CoC₆N₆H₃ (P-31m, no. 162)
functional: r2SCAN meta-GGA
VB1–VB2 splitting: 0.00 eV

Li₃LaTe₃ (R-3, no. 148)
functional: r2SCAN+rVV10
VB1–VB2 splitting: 0.00 eV

LiTlCdSe₃ (Cm, no. 8)
functional: r2SCAN+rVV10
VB1–VB2 splitting: 0.00 eV

Na₆W₆O₁₉(SeO₃)₂ (C2, no. 5)
functional: r2SCAN meta-GGA
VB1–VB2 splitting: 0.00 eV

ThRuH6 (R-3m)
functional: r2SCAN meta-GGA
VB1–VB2 splitting: 0.27 eV

C28H12F4I2N2 (P-1)
functional: r2SCAN+rVV10
VB1–VB2 splitting: 0.14 eV

K₂UO₂I₄ (C2/m, no. 12)
functional: r2SCAN+rVV10
VB1–VB2 splitting: 0.01 eV

Li₇N₂Cl (R-3m, no. 166)
functional: r2SCAN meta-GGA
VB1–VB2 splitting: 0.00 eV

Ba3ScB9O18 (P63/m)
functional: r2SCAN meta-GGA
VB1–VB2 splitting: 0.00 eV

Mg₂Cd₂Te₃Se (C2, no. 5)
functional: r2SCAN+rVV10
VB1–VB2 splitting: 0.01 eV

Cs₂RbRhCl₆ (Fm-3m, no. 225)
functional: r2SCAN+rVV10
VB1–VB2 splitting: 0.00 eV

BaGeV2O8 (C2/m)
functional: r2SCAN meta-GGA
VB1–VB2 splitting: 0.22 eV

Rb₂BaPa₂O₇ (I4/mmm, no. 139)
functional: r2SCAN meta-GGA
VB1–VB2 splitting: 0.10 eV

ordered MgSe₀.₅S₀.₅ (P-4m2, no. 115)
functional: r2SCAN meta-GGA
VB1–VB2 splitting: 0.00 eV

CsI₂ (C2/m, no. 12)
functional: r2SCAN+rVV10
VB1–VB2 splitting: 0.39 eV

CsScGeCl₆ (P312, no. 149)
functional: r2SCAN+rVV10
VB1–VB2 splitting: 1.33 eV

AgIrTe2 (R-3m)
functional: r2SCAN+rVV10
VB1–VB2 splitting: 0.00 eV

Cd2SnO4 (Pbam)
functional: r2SCAN meta-GGA
VB1–VB2 splitting: 0.00 eV

Ba2AuInO4 (P4/mmm)
functional: r2SCAN meta-GGA
VB1–VB2 splitting: 0.04 eV

PdCl₃ (C2/c, no. 15)
functional: r2SCAN meta-GGA
VB1–VB2 splitting: 0.00 eV

Th₂N₂Se (P-3m1, no. 164)
functional: r2SCAN meta-GGA
VB1–VB2 splitting: 0.71 eV

Na₂AlBr₅ (Cmcm, no. 63)
functional: r2SCAN+rVV10
VB1–VB2 splitting: 0.00 eV

Na3Er2SbTe6 (C2/m)
functional: r2SCAN+rVV10
VB1–VB2 splitting: 0.17 eV

InGaGeF6 (P3m1)
functional: r2SCAN+rVV10
VB1–VB2 splitting: 1.65 eV

Rb₄Ca₃F₁₀ (I4/mmm, no. 139)
functional: r2SCAN meta-GGA
VB1–VB2 splitting: 0.00 eV

BaSrBiInO₆ (P4₂/nnm, no. 134)
functional: r2SCAN meta-GGA
VB1–VB2 splitting: 0.00 eV

RbK₂Cu₃P₂ (R-3m, no. 166)
functional: r2SCAN meta-GGA
VB1–VB2 splitting: 0.00 eV

C₆H₆AgClN₄O₄ (P-1, no. 2)
functional: r2SCAN+rVV10
VB1–VB2 splitting: 0.01 eV

cristobalite-type BAsO₄ (I-4, no. 82)
functional: r2SCAN meta-GGA
VB1–VB2 splitting: 0.00 eV

RbLi(NO₃)₂ (C2/c, no. 15)
functional: r2SCAN meta-GGA
VB1–VB2 splitting: 0.00 eV

Tl₂PaTaO₆ (Fm-3m, no. 225)
functional: r2SCAN meta-GGA
VB1–VB2 splitting: 0.84 eV

Ba₄BiScTi₄O₁₅ (Cmmm, no. 65)
functional: r2SCAN meta-GGA
VB1–VB2 splitting: 0.00 eV